First-principles data

Compound; Symmetry; Case; Functional; Remark; Result
amorphous SiO₂ with a surface OH density of 4.1 nm⁻²; -; band of the bend of OH bonded to Hf and Si (one mode per cell) at the reacting site after the step O-H* + O-Hf(OMe)3* → (O)2Hf(OMe)2* + MeOH (earlier: Hf(OMe)4 monomer binds at O-H and loses OMe as MeOH), 1.5 nm² cell; rev-vdW-DF2; "such values missed their lab check in r2SCAN+rVV10; one small patch, and a learned potential made the glass; the product may have lower forms"; ν̃_harm 1049 cm^-1
reaction Al(CH3CH(CH2)CH3)3* → Al(CH3CH(CH2)CH3)2* + CH3CH(CH2)CH3* on Al/Ni-terminated NiAl(110) precovered with 1.8 CH3CH(CH2)CH3 per nm²; -; 1.64 nm² cell; rev-vdW-DF2; -; "TS Al···C distance (bond cleavage) 2.88 angstrom; ν‡ (magnitude of the imaginary frequency, fixed slab) 24 cm^-1; q_Bader(ads) at the TS 0.11 e; change in forward activation energy on including zero-point energy 0.01 eV"
added oxygen atom in amorphous Ta₅₀N₃₂O₁₈; -; in one cell, at the most stable site, with nearby atoms Ta 2.05, Ta 2.12, Ta 2.14, Ta 2.21 Å away, without zero-point energy; PBEsol on rescaled r²SCAN geometries; "not checked against measurements; a most stable site has a host atom moved to another place, and a lower one may have been missed; a learned potential made the glass"; solution energy per atom at the most stable site relative to triplet O₂ gas -4.02 eV
wurtzite GaN; #186; rhodium replacing gallium (Rh(Ga)), charge -1, spin 3/2, about C3v symmetry, nucleus: Ga with 4 N at 1.95 Å, 5.19 Å from the atom with the most spin; hybrid DFT (HSE06); the isotropic part lacks core polarization; "A_iso(⁶⁹Ga) 5.10 MHz; anisotropic part (A∥ − a_iso)/2 of the ⁶⁹Ga hyperfine interaction 0.45 MHz"
aqueous cleavage of the Si-H bond of SiF3-H by F⁻ with NH4⁺; -; 3 further explicit waters, etchant at 1 mol/L, its parts already together, associative path; ωB97M-V/SMD//B3LYP-D4; "this method missed its lab check; the change with temperature is unreliable"; "Gibbs free energy barrier at 80 °C (largest rise from the reactants or any preceding minimum) 69.4 kJ/mol; decadic logarithm of the Eyring–Polanyi rate per bond in s⁻¹ at 80 °C with the pre-formed etchant complex at 1 mol dm⁻³ 2.6"
glassy Ga₂O₃; -; "O atom (bonded to 3 Ga; 2.94 Å from the defect) at an O vacancy holding two H (charge 0; as two H on metals; the missing O was bonded to 3 Ga; nearest metals Ga at 1.7 Å, Ga at 2.1 Å, Ga at 2.9 Å, Ga at 3.2 Å and Ga at 3.5 Å)"; DFT (r2SCAN); "not checked against measurements; a learned potential made the glass; with the core hole its sign may differ"; "initial-state contribution to the O 1s binding energy shift from the average over O atoms in the defect-free film -0.79 eV; O 1s binding energy shift without final-state effects, relative to the same atom in the absence of the defect -0.40 eV"
gas-phase ligand-exchange reaction Sn(C₂H₅)Cl₃ + Zn(C₂H₅)₂ → Sn(C₂H₅)₂Cl₂ + Zn(C₂H₅)Cl; -; -; ωB97M-V//ωB97X-D3(BJ); -; "ratio of the Eckart tunneling-corrected to the uncorrected rate constant for the highest TS at 100 °C 1; ratio of the Eckart tunneling-corrected to the uncorrected rate constant for the highest TS at 200 °C 1; ratio of the Eckart tunneling-corrected to the uncorrected rate constant for the highest TS at 300 °C 1; ratio of the Eckart tunneling-corrected to the uncorrected rate constant for the highest TS at 400 °C 1"
Ge_N-doped cubic BN (F-43m) at 6.25% N-site occupancy (5.3×10^21 cm^-3); -; periodic array of neutral dopants, at the undoped r2SCAN lattice, site symmetry -43m, no spin-orbit coupling; TASK on r²SCAN geometries; "not checked against measurements; another form is close in energy, and other methods may prefer it; its carriers are neither clearly free nor bound; the valence band edge is ill-defined"; "computed average energy of the spin-minority Ge p gap state, referenced to the valence-band maximum 2.01 eV; computed minimum energy of the minority-spin Ge p impurity band in the band gap, measured from the valence-band edge 1.59 eV; computed top of the minority-spin Ge p impurity band in the band gap, measured from the valence band maximum 2.52 eV; filling of the minority-spin Ge p level in the gap 69 %; fraction on the germanium atom of the minority-spin Ge p level in the gap 36 %"
Mo at the Σ5 (310)[001] symmetric tilt boundary in body-centred cubic W; -; substituting for W, 3.15 solute atoms per nm²; r²SCAN + Landauer transport; "this method missed its lab check on pure metals' clean boundaries; may not be converged"; "segregation-induced change in GB specific resistance -0.050 fΩ m²; areal resistance 1.09 fΩ m²; mean electron reflectance 48.6 %; specific Landauer conductance (per unit area) 0.4474 ×10¹⁵ S/m²"
Ga vacancy holding 2 added H near the Al₂O₃-on-GaN(0001) interface; -; 0.8 Å into the GaN from interface 1, the Ga face, (0001), of GaN against Al2O3; DFT (r2SCAN); "one site in one model; the defect moves or rebonds away from this site; includes a wider rearrangement of the stack; a broken-symmetry spin state; not checked against measurements"; binding energy of 2 H relative to free atoms (positive = bound), in charge state +1 before and after 8.20 eV
4H-SiC; #186; magnesium-oxygen pair (Mg(Si)–Oᵢ), 4H polytype, charge -1, spin 1/2, on the quasi-cubic site of Si, about Cs symmetry, nucleus: Si with 4 C at 1.81 to 1.88 Å, 1.81 Å from the atom with the most spin, mean of 2 alike; DD-PBE0 on HSE06 geometries; -; spin density integrated over the atom's Voronoi cell 0.009 electrons
amorphous oxide of In and Zn in the atomic ratio 1:1; -; "Zn atom (bonded to 4 O; to 5 O without the defect; 3.23 Å from the defect) at an O vacancy with one H 4.2 Å away (charge +1; as H on metal; the missing O was bonded to 3 In and 1 Zn; the metals nearest to the vacant site are In at 2.0 Å, In at 2.3 Å, In at 2.5 Å, Zn at 2.6 Å and Zn at 2.6 Å)"; LAK on r²SCAN geometries; "such values missed their lab check; a learned potential made the glass"; zinc-67 quadrupolar coupling C_Q -21.4 MHz
MgO; #225; tin replacing magnesium (Sn(Mg)), net spin 1 μB at charge +1 and 0 μB at charge 0; DD-r²SCAN; "one charge is never the lowest (negative U); from an extrapolated curve; such barriers missed their lab check, and real ones can be far lower"; ΔEb for electron capture, q = +1 (classical, from potential energy curves along the configuration coordinate) 0.45 eV
non-crystalline In–Ga–Zn oxide with [In]:[Ga]:[Zn] = 2:1:2; -; O atom (bonded to 1 In and 3 Zn at 1.89 to 2.18 Å), defect-free, quenched sample 7; LAK on r²SCAN geometries; "such values missed their lab check; a learned potential made the glass; the sign means little, as η is near 1"; ¹⁷O quadrupolar coupling constant C_Q -1.65 MHz
reaction Ru(C2H5)Cp(CO)2* → RuCp(CO)2* + C2H5* on Ru(10-15) precovered with 1.8 (Cp) per nm²; -; 1.69 nm² cell; harmonic transition-state theory on RPBE//rev-vdW-DF2; "the barrier may be far too high, as the path may not begin at the reactant's lowest pose; may be too fast, as any rise to the separated fragments isn't counted"; "log10 kf(200 °C) in s⁻¹ 0.9; log10 kf(300 °C) in s⁻¹ 3.0; log10 kf(400 °C) in s⁻¹ 4.4; log10(reaction probability per collision from the gas) at 300 °C, site blocking by the layer ignored -11.5"
alpha-Al₂O₃; #167; nitrogen-copper pair (N(O)–Cuᵢ), charge +2, spin 1, about C1 symmetry, nucleus: O with 4 Al at 1.90 to 2.09 Å and 1 Cu at 1.94 Å, 1.94 Å from the atom with the most spin, mean of 2 alike; r²SCAN on HSE06 geometries; in a test radical the isotropic part was over 25% off the all-electron value; "¹⁷O isotropic hyperfine coupling constant -23.7 MHz; electron–nuclear dipolar coupling constant T for ¹⁷O (A∥ = A_iso + 2T) -13.0 MHz"
amorphous oxide of In and Zn in the atomic ratio 2:1; -; "O atom (neighbours In at 2.06 Å (which has 6 O), In at 2.09 Å (6 O), In at 2.12 Å (6 O); 3.69 Å from the defect) at an O vacancy holding one H (charge -1; as H on metal; the missing O was bonded to 2 In and 2 Zn; nearest metals Zn at 2.1 Å, Zn at 2.2 Å, In at 2.5 Å, In at 2.5 Å and In at 3.2 Å)"; r²SCAN ΔSCF; "not checked against measurements; a learned potential made the glass; the structure isn't a minimum in HSE06; it may ionize in a larger cell; metals trap two of the electrons, and in HSE06 such forms are almost never as stable as charge +1; includes a lasting rearrangement of the glass; without the cell's charged background, about 0.2 eV higher per unit of positive charge"; ΔBE(O 1s) relative to the O mean in the defect-free film -0.30 eV
gas-phase abstraction pathway from Hf(CH₃O)₄ + CH₃ to Hf(CH₃O)₃(HCHO) + CH₄; -; -; PW6B95-D3(BJ)//ωB97X-D3(BJ); the same calculation in ωB97M-V missed its lab check on activation energies; 298 K activation enthalpy for the doublet channel measured from the separated-reactant asymptote 28.8 kJ/mol
ordered inverse spinel SnZn₂O₄; #91; fluorine interstitial (Fᵢ); hybrid DFT (HSE06); "a lower state may be missing; the host's gap may be too narrow; the guest may have taken a host atom's site; this method missed its lab check"; "(2+/+) level relative to the valence band maximum 1.01 eV; (2+/+) level's depth below the conduction band minimum 2.30 eV; (+/-) level relative to the valence band maximum 1.79 eV; (+/-) level's depth below the conduction band minimum 1.52 eV"
gas-phase oxidative addition Ru(acac)2(CO) + SiH2Cl2 → RuH(SiHCl2)(acac)2(CO); -; acac: acetylacetonate; ωB97M-V//ωB97X-D3(BJ); "this method missed its lab check on transition metals' reaction enthalpies; the bond is only partly broken in the product"; "enthalpy of reaction at 298 K -88.9 kJ/mol; reaction free energy ΔG at 100 °C and 1 bar -22.5 kJ/mol; reaction free energy ΔG at 200 °C and 1 bar -3.7 kJ/mol; reaction free energy ΔG at 300 °C and 1 bar 15.0 kJ/mol; reaction free energy ΔG at 400 °C and 1 bar 33.8 kJ/mol"
an extra Co atom in amorphous ZnSnO3; -; mean over cells' lowest sites; DD-PBE0 on r²SCAN geometries; "not checked against measurements; a learned potential made the glass; charge or spin leaves the guest in some cells; an electronic state is unsure; this method may prefer other sites"; (3+/2+) level relative to the valence band maximum 1.54 eV
Hf₀.₂₅Zr₀.₇₅O₂ + 3.12 at.% Sr (cation basis), orthorhombic Pbca, antipolar, with 1.56% of O sites empty to balance the dopant charge; -; stress-free, one quasi-random Zr24Hf7SrO63 cell; DFT (LDA); not checked against measurements; energy above the polar orthorhombic phase (Pca2_1) -13.3 meV per formula unit
amorphous InGaZnO₄ with a low mass density of 4.75 g cm⁻³; -; O vacancy (charge +2); DFT (r2SCAN); "not checked against measurements; a learned potential made the glass; without the cell's charged background, about 0.2 eV higher per unit of positive charge; with the core hole its sign may differ; some sites aren't minima in HSE06; some sites include a lasting rearrangement of the glass"; "defect-induced change in the average initial-state 1s binding energy of the same oxygen atoms within 4 Å of the defect (mean across 36 sites) 0.26 eV; initial-state O 1s binding energy shift (averaged over O atoms within 4 Å of the defect, relative to the same atoms in the defect-free structure, minimum of 36 sites) -0.10 eV; initial-state O 1s binding energy shift (averaged over O atoms within 4 Å of the defect, relative to the same atoms in the defect-free structure, maximum of 36 sites) 0.68 eV"
clean Ir(111); -; band of the symmetric C-H stretch of CH3 bonded to Al and Ir (one mode per cell) at the reacting site before the step Cl* + AlMe2* → AlMe2Cl (earlier: AlMe2Cl monomer dissociates at its bond to Cl), 1.0 nm² cell; r²SCAN+rVV10; not checked against measurements; per-cell infrared absorption intensity for light polarized normal to the surface 5.1 km/mol